First-principles data

Crystal & Symmetry & System & Functional & Remark & Frequency of the lowest phonon-scattering resonance, sharp or broad, determined from scattering phase shifts [THz] \\
\hline
wurtzite beryllium monoxide & - & Be-site Ge ($\mathrm{Ge_{Be}}$), charge +2 & PBEsol (partly with r²SCAN force constants) + T-matrix & not checked against measurements; the defect's scattering is probably a little low; a charged defect's resonance can depend on the cell's size & 5.0 \\
monoclinic HfO2 & P21/c & S on O's site, threefold O site, neutral, S relaxed off the site & PBEsol (partly with r²SCAN force constants) + T-matrix & not checked against measurements; the host's anharmonic force constants fit less well than usual & 5.4 \\
corundum (aluminum(III) oxide) & - & Al-site W ($\mathrm{W_{Al}}$), neutral, 3 unpaired electrons & r²SCAN + T-matrix & not checked against measurements; leaves out scattering by the defect's spin or reorientation & 4.0 \\
zincblende GeSi & No. 216 & Si-site Cr ($\mathrm{Cr_{Si}}$), ordered model, neutral, 2 unpaired electrons & r²SCAN + T-matrix & not checked against measurements; leaves out scattering by the defect's spin or reorientation; the real, disordered material conducts heat much less well & 2.4 \\
gallium monoarsenide & - & Si interstitial defect ($\mathrm{Si_{i}}$), neutral & r²SCAN + T-matrix & not checked against measurements; its structure depends on the supercell's size & 1.1 \\
zinc monoxide & - & vacancy on the Zn sublattice, charge -2 & HSE06 (partly with r²SCAN force constants) + T-matrix & not checked against measurements; the defect's scattering is probably a little low; a charged defect's resonance can depend on the cell's size; a lower structure may have been missed; this charge state may not be the stable one; rough, as an atom is too loosely held to be harmonic & 1.7 \\
rutile SnO2 & P42/mnm & S on O's site, neutral & PBEsol (partly with r²SCAN force constants) + T-matrix & not checked against measurements & 2.8 \\
B3 aluminum monophosphide & - & P-site Sn ($\mathrm{Sn_{P}}$), charge -1 & PBEsol (partly with r²SCAN force constants) + T-matrix & not checked against measurements; the defect's scattering is probably a little low; a charged defect's resonance can depend on the cell's size & 2.2 \\
ZnInGaO4 & R3m & Sr on Zn's site, ordered model, neutral & r²SCAN + T-matrix & not checked against measurements; the real, disordered material conducts heat much less well & 2.1 \\
beta-Ga2O3 & C2/m & Mg on Ga's site, octahedral Ga site, charge -1 & r²SCAN + T-matrix & not checked against measurements; the defect's scattering is probably a little low; a charged defect's resonance can depend on the cell's size & 5.8 \\
germanium & - & substitutional Sr ($\mathrm{Sr_{Ge}}$), charge -2, Sr relaxed off the site, like an interstitial beside a vacancy & r²SCAN + T-matrix & not checked against measurements; rough, as an atom is too loosely held to be harmonic & 0.87 \\
β-carborundum & - & As interstitial defect ($\mathrm{As_{i}}$), charge +5 & HSE06 (partly with r²SCAN force constants) + T-matrix & not checked against measurements; the defect's scattering is probably a little low; a charged defect's resonance can depend on the cell's size & 6.8 \\